DFT results

Within HSE, the Ti-Sc pair (Ti_Zr–Sc_Zr) in monoclinic zirconium dioxide (charge 0, spin 1/2, about C1 symmetry, nucleus: Sc with 7 O at 2.12 to 2.34 Å, part of the defect, 2.19 Å from the atom with the most spin) (remark: transition-metal guests' couplings missed their lab check; a lower, rearranged state exists) is found to have a ⁴⁵Sc principal hyperfine coupling constant (smallest in magnitude) of -11.0 MHz, an eigenvalue of the hyperfine matrix A(⁴⁵Sc) with the middle absolute value of -12.7 MHz, an eigenvalue of the hyperfine matrix A(⁴⁵Sc) with the largest absolute value of -13.2 MHz and a core-polarization contribution to the ⁴⁵Sc isotropic hyperfine coupling constant of 1.14 MHz.